{"formula": "K2CaCl4", "sg": "C2/m", "xc": "HSE06", "Debye temperature Θ_D from the average sound velocity [K]": 229.5}
{"formula": "MoRh2Al", "sg": "P4/mmm", "xc": "HSE06", "Debye temperature Θ_D from the average sound velocity [K]": 547.8}
{"formula": "La4Lu2O9", "sg": "P-3m1", "xc": "PBEsol", "Debye temperature Θ_D from the average sound velocity [K]": 281.4}
{"formula": "RbLaSeTe", "sg": "R3m", "xc": "PBEsol", "Debye temperature Θ_D from the average sound velocity [K]": 186.9}